crystal  case  functional  remark  C IAO charge (ground state) [e]
SiO2 on 4H-SiC(0001) and (000-1)  C atom (bonded to 1 N at 1.47 Å and 3 Si at 1.87 to 1.90 Å; bonded to the added N; 0.7 Å into the 4H-SiC from the interface at the C face (000-1) of 4H-SiC) at a C dangling bond (backed by three Si) with added NH2 (charge 0; 0.6 Å into the amorphous SiO2 from the interface at the C face (000-1) of 4H-SiC) in a stack  HSE06  one small model of the interface  -0.66